Calculated properties

MnSeO3 in Pnma was studied in r²SCAN, where its net magnetic moment equals 0.00 μB/atom.

Within r²SCAN+rVV10, Ca2SeS in P-4m2 is found to have a shear modulus of 6 GPa and a Young's modulus of 17 GPa.

Within HSE06, Ag2HgGeTeS3 in Cm is found to have a formation energy of -0.27 eV/atom.

Sc6Se2S3 in C2/m was studied in r²SCAN, where its formation energy equals -1.80 eV/atom.

Pb2TeS in R-3m was studied in HSE06, where its complexity factor of the holes in HSE06 equals 1.0, its hole mass in HSE06, in the lightest direction equals 0.06 mₑ, its hole mass in HSE06, in the heaviest direction equals 0.19 mₑ, its least vertical distance from the holes' band to the next, near its edge, in HSE06 equals 0.66 eV, its assured complexity factor of the holes in HSE06 equals 0.9 and its assured density-of-states mass of the holes in HSE06 equals 0.08 mₑ.

Li24RuNb7O32 in R3m was studied in PBE0, where its calculated band gap equals 4.01 eV.

CaCu2S2 in P-3m1 was studied in HSE06, where its volume equals 17.5 Å³/atom.

Within r²SCAN, ScInS3 in I4_1md is found to have an electronic permittivity by r2SCAN of 6.36.